Computed values

Task: estimate the HSE06 result for a Si-for-Al substitution (SiAl) in alpha-aluminum(III) oxide in R$\bar{3}$c (charge 0, spin 1/2, about C3 symmetry, nucleus: Al with 6 O at 1.85 to 1.97 Å, 3.14 Å from the atom with the most spin, mean of 3 alike) (remark: this charge is never the stable one).
Answer: ²⁷Al nuclear quadrupole coupling constant (NQCC) 1.89 MHz, nuclear quadrupole coupling asymmetry η 0.85, net unpaired spin inside the atomic Voronoi polyhedron 0.002 electrons, s-orbital spin population in the atom's PAW sphere 0.001 electrons and p-orbital spin population in the atom's PAW sphere 0.001 electrons

Task: estimate the r2SCAN on HSE06 geometries result for the H–H complex (H$_{\mathrm{i}}$–H$_{\mathrm{i}}$) in 2H-aluminium nitride (charge -1, spin 1/2, about C3v symmetry, nucleus: Al with 4 N at 1.88 to 1.89 Å, 3.83 Å from the atom with the most spin, mean of 3 alike) (remark: this charge is never the stable one).
Answer: ²⁷Al nuclear quadrupole coupling constant (NQCC) 0.60 MHz and net unpaired spin inside the atomic Voronoi polyhedron 0.003 electrons